Computed values

Compound & Symmetry & Theory & Result \\
\hline
V4AuSnC2 & P-6m2 & r2SCAN meta-GGA & closest V–C contact distance 2.02 Å; closest V–Au contact distance 2.80 Å; closest V–Sn contact distance 2.86 Å \\
KV₂O₄(IO₃)₃ & Ima2, orthorhombic & r2SCAN meta-GGA & closest V–O contact distance 1.61 Å; closest I–O contact distance 1.79 Å; closest K–O contact distance 2.75 Å \\
Li₂CoMnCl₆ & R3, rhombohedral & r2SCAN+U & closest Co–Cl contact distance 2.43 Å; closest Li–Cl contact distance 2.47 Å; closest Mn–Cl contact distance 2.50 Å \\
BaPtNpO₆ & P312, trigonal & r2SCAN meta-GGA & closest Pt–O contact distance 2.02 Å; closest Np–O contact distance 2.08 Å; closest Ba–O contact distance 2.67 Å \\
ScHfPt₄Al₂ & P6̄m2, hexagonal & r2SCAN meta-GGA & closest Pt–Al contact distance 2.55 Å; closest Hf–Pt contact distance 2.82 Å; closest Sc–Pt contact distance 2.83 Å \\
Hf2ON2 & P1 & r2SCAN meta-GGA & closest Hf–N contact distance 2.06 Å; closest Hf–O contact distance 2.13 Å \\
K₂CoAgH₆ & P3̄m1, trigonal & r2SCAN meta-GGA & closest Co–H contact distance 1.56 Å; closest Ag–H contact distance 2.11 Å; closest K–H contact distance 2.77 Å \\
CaCu₃Ni₄O₁₂ & Im3̄, cubic & r2SCAN+U & closest Cu–O contact distance 1.84 Å; closest Ni–O contact distance 1.92 Å; closest Ca–O contact distance 2.55 Å \\
Nb₂Ru₃In & P4/mmm, tetragonal & r2SCAN meta-GGA & closest Nb–Ru contact distance 2.68 Å; closest Ru–In contact distance 2.83 Å \\
C₂₀H₂₈N₆O₆S₂ & P1̄, triclinic & r2SCAN+rVV10 & closest H–N contact distance 1.02 Å; closest C–H contact distance 1.08 Å; closest C–N contact distance 1.33 Å; shortest C–C bond length 1.37 Å; closest O–S contact distance 1.46 Å \\
Sr₂MnIr₄Ge₃ & P4̄m2, tetragonal & r2SCAN meta-GGA & closest Ir–Ge contact distance 2.49 Å; closest Mn–Ir contact distance 2.52 Å; closest Sr–Ir contact distance 3.25 Å \\
Mn₃GeN & Cmcm, orthorhombic & r2SCAN meta-GGA & closest Mn–N contact distance 1.95 Å; closest Mn–Ge contact distance 2.57 Å \\
C16H12MnN8 & C2/c & r2SCAN+rVV10 & closest C–H contact distance 1.08 Å; closest C–N contact distance 1.17 Å; shortest C–C bond length 1.38 Å; closest Mn–N contact distance 2.18 Å \\
Cs2AgCaBr5 & Cmc21 & r2SCAN+rVV10 & closest Ag–Br contact distance 2.59 Å; closest Ca–Br contact distance 2.83 Å; closest Cs–Br contact distance 3.47 Å \\
MnPt₃Ge & P1̄, triclinic & r2SCAN meta-GGA & closest Pt–Ge contact distance 2.50 Å; closest Mn–Pt contact distance 2.71 Å \\
NaNpO₃ & Cc, monoclinic & r2SCAN+U & closest Np–O contact distance 2.01 Å; closest Na–O contact distance 2.35 Å \\